Calculated properties

crystal	space group	system	method	remark	result
monoclinic Ag10InSn	No. 12	ε_biax = +3% in the (001) plane, all other strains zero	DFT-PBEsol	-	lowest optical phonon at the zone centre (negative if imaginary) 39.65 cm⁻¹
cubic Cs3SO4F	No. 215	-	DFT (LDA)	-	lowest optical phonon at the zone centre (negative if imaginary) -37.47 cm⁻¹
orthorhombic W3Zn2CdAl6	No. 69	-	PET-OMAD-S (machine-learned potential)	-	lowest optical phonon at the zone centre (negative if imaginary) 58.03 cm⁻¹
rhombohedral ScIn3GaN5	No. 160	ε_biax = -2.25% in the (0001) plane, all other strains zero	hybrid DFT (HSE06)	-	lowest optical phonon at the zone centre (negative if imaginary) 49.71 cm⁻¹
β-MoB	No. 63	(001)-plane biaxial strain: -0.8%	hybrid DFT (HSE06)	-	lowest optical phonon at the zone centre (negative if imaginary) 216.6 cm⁻¹
tetragonal SrCuO2	-	+0.75% uniaxial strain parallel to [100]	hybrid DFT (HSE06)	-	lowest optical phonon at the zone centre (negative if imaginary) 149.3 cm⁻¹
orthorhombic La2InGe3Al4	No. 38	-	DFT-PBEsol	-	lowest optical phonon at the zone centre (negative if imaginary) 57.03 cm⁻¹
rhombohedral Na2TlPBr6	No. 148	-	optPBE-vdW	-	lowest optical phonon at the zone centre (negative if imaginary) 29.34 cm⁻¹
In3S2	R-3m	-	DFT-PBEsol	-	lowest optical phonon at the zone centre (negative if imaginary) 52.20 cm⁻¹
tetragonal TiGeO4	No. 88	-	hybrid DFT (HSE06)	-	lowest optical phonon at the zone centre (negative if imaginary) 136.7 cm⁻¹
trigonal Bi3Sb2Te	No. 164	-	PET-OMat-S (machine-learned potential)	doubtful: it relaxed to a cell whose proportions differ from the given one's by over 8%	lowest optical phonon at the zone centre (negative if imaginary) -36.71 cm⁻¹
monoclinic Sn2PtS4Se2	No. 12	(100)-plane biaxial strain: -0.5%	r²SCAN+D3(BJ)	-	lowest optical phonon at the zone centre (negative if imaginary) 56.93 cm⁻¹
trigonal Ba2SrGa2	No. 164	-	DFT-PBEsol	-	lowest optical phonon at the zone centre (negative if imaginary) 56.70 cm⁻¹; resistivity from phonons at 300 K (in the basal plane) 110.2 μΩ cm; resistivity from phonons at 300 K (along c) 92.23 μΩ cm; electron-phonon coupling constant λ 0.520; electrons' mean free path at 300 K 3.085 nm
tetragonal MnFeZn4	No. 123	-0.8% uniaxial strain parallel to [100]	DFT (r2SCAN)	-	lowest optical phonon at the zone centre (negative if imaginary) 85.04 cm⁻¹
monoclinic TiRhAg	No. 15	-	PET-OMat-S (machine-learned potential)	-	lowest optical phonon at the zone centre (negative if imaginary) 72.94 cm⁻¹
monoclinic As4Se5	No. 11	constrained to the As4S5 lattice	r²SCAN+D3(BJ)	-	lowest optical phonon at the zone centre (negative if imaginary) 24.77 cm⁻¹
tetragonal RbMg4P3	No. 123	-	DFT-PBEsol	-	lowest optical phonon at the zone centre (negative if imaginary) 38.02 cm⁻¹; mean electronic relative permittivity 6.752; mean lattice thermal conductivity at 300 K 2.333 W/(m K); lattice thermal conductivity across the c axis at 300 K 3.177 W/(m K); lattice thermal conductivity along the c axis at 300 K 0.644 W/(m K); mean lattice thermal conductivity at 300 K with a single isotope of each element 2.377 W/(m K)
orthorhombic Sr2GaGe	No. 38	-	DFT-PBEsol	-	lowest optical phonon at the zone centre (negative if imaginary) 93.61 cm⁻¹
tetragonal ScRhGa5	No. 123	-	hybrid DFT (HSE06)	-	lowest optical phonon at the zone centre (negative if imaginary) 95.20 cm⁻¹
rhombohedral Ru2CoAl4	No. 166	-1% uniaxial strain parallel to [11-20]	PET-OMat-S (machine-learned potential)	-	lowest optical phonon at the zone centre (negative if imaginary) 97.78 cm⁻¹
rhombohedral In3GaAlSb5	No. 160	-	DFT-PBEsol	-	lowest optical phonon at the zone centre (negative if imaginary) 26.35 cm⁻¹; mean lattice thermal conductivity at 300 K 8.757 W/(m K); lattice thermal conductivity across the c axis at 300 K 9.882 W/(m K); lattice thermal conductivity along the c axis at 300 K 6.507 W/(m K); mean lattice thermal conductivity at 300 K with a single isotope of each element 8.823 W/(m K)
orthorhombic Nb2Pd	No. 69	ε_biax = +1% in the (100) plane, all other strains zero	hybrid DFT (HSE06)	-	lowest optical phonon at the zone centre (negative if imaginary) 75.19 cm⁻¹
trigonal RbK5P2	No. 156	(0001)-plane biaxial strain: +0.75%	Hartree-Fock	-	lowest optical phonon at the zone centre (negative if imaginary) 48.29 cm⁻¹
tetragonal MgAlGaSnAs4	No. 82	under 1 GPa pressure	MACE-MPA-0 (machine-learned potential)	-	lowest optical phonon at the zone centre (negative if imaginary) 70.68 cm⁻¹